{"formula": "MgAg14Al", "sg": "Amm2", "xc": "r2SCAN meta-GGA", "volume per atom [Å³ per atom]": 17}
{"formula": "orthorhombic FrCuPaSe₃", "sg": "Cmcm, no. 63", "xc": "r2SCAN+rVV10", "nearest-neighbour Cu–Se distance [Å]": 2.44, "nearest-neighbour Pa–Se distance [Å]": 2.84, "nearest-neighbour Fr–Se distance [Å]": 3.65}
{"formula": "monoclinic Na₂MgZn₂Se₄", "sg": "C2/m, no. 12", "xc": "r2SCAN meta-GGA", "volume per atom [Å³ per atom]": 23}
{"formula": "monoclinic NaLa₂WO₆", "sg": "P2₁/c, no. 14", "xc": "r2SCAN+U", "volume per atom [Å³ per atom]": 14}
{"formula": "orthorhombic V₆GaAl₅", "sg": "Immm, no. 71", "xc": "r2SCAN meta-GGA", "largest magnetic moment from the spin density integrated over an atomic sphere [Bohr magnetons]": 1.54}
{"formula": "triclinic Ni₈Pt₆Zn", "sg": "P1̄, no. 2", "xc": "r2SCAN meta-GGA", "unsigned on-site spin magnetic moment (Ni, w/ SOC) [Bohr magnetons]": 0.84, "unsigned on-site spin magnetic moment (Pt, w/ SOC) [Bohr magnetons]": 0.32, "net spin magnetisation including spin-orbit coupling [μB per formula unit]": 8.03}
{"formula": "monoclinic Cs₂Bi₂PuS₆", "sg": "C2/m, no. 12", "xc": "HSE06 hybrid DFT", "computed bandgap [eV]": 1.6}
{"formula": "NiAl2", "sg": "I4/mmm", "xc": "r2SCAN meta-GGA", "volume per atom [Å³ per atom]": 15}
{"formula": "triclinic SmPSe₄", "sg": "P1̄, no. 2", "xc": "r2SCAN+rVV10", "nearest-neighbour P–Se distance [Å]": 2.16, "nearest-neighbour Sm–Se distance [Å]": 2.90}
{"formula": "monoclinic PbZrBr₆", "sg": "C2/m, no. 12", "xc": "r2SCAN+rVV10", "hole effective mass along [101] [mₑ]": 0.32, "effective mass of holes at an angle of 2° to [101̄] [mₑ]": 0.99, "b-axis hole effective mass [mₑ]": 6.0}
{"formula": "rhombohedral UCm₆O₁₂", "sg": "R3̄, no. 148", "xc": "r2SCAN meta-GGA", "volume per atom [Å³ per atom]": 15}
{"formula": "monoclinic Fe₂SbI₈", "sg": "Cm, no. 8", "xc": "r2SCAN+U+rVV10", "volume per atom [Å³ per atom]": 40}
{"formula": "tetragonal Ti₂Ni₂SnSb", "sg": "I4̄2d, no. 122", "xc": "r2SCAN meta-GGA", "3d orbital population per Ti atom (occupied states)": 2.9, "Ti 3d-band center vs. E_F (occupied states) [eV]": -2.63, "3d orbital population per Ni atom (occupied states)": 8.9, "Ni 3d-band center vs. E_F (occupied states) [eV]": -3.16, "5s orbital population per Sn atom (occupied states)": 1.4, "Sn 5s-band center vs. E_F (occupied states) [eV]": -8.80}
{"formula": "cubic Ba₂CaWO₆", "sg": "Fm3̄m, no. 225", "xc": "r2SCAN with spin–orbit coupling", "energy separation of the spin-split valence bands [meV]": 0.00, "k-linear spin-splitting coefficient of the valence band [eV Å]": 0.00, "magnitude of the conduction-band spin splitting [meV]": 0.00, "conduction-band spin-splitting constant α [eV Å]": 0.00}
{"formula": "tetragonal Ca₄Ag₃Bi₈", "sg": "P4̄m2, no. 115", "xc": "r2SCAN+rVV10", "imaginary part of the interband dielectric function at 3 eV": 11, "imaginary part of the interband dielectric function at 5 eV": 5.6}
{"formula": "monoclinic Sr₂N₂F", "sg": "C2/c, no. 15", "xc": "r2SCAN meta-GGA", "Fermi-level DOS projected onto Sr 4d orbitals (per eV per Sr atom)": 0.066, "Fermi-level DOS projected onto N 2p orbitals (per eV per N atom)": 0.19, "Fermi-level DOS projected onto F 2p orbitals (per eV per F atom)": 0.003}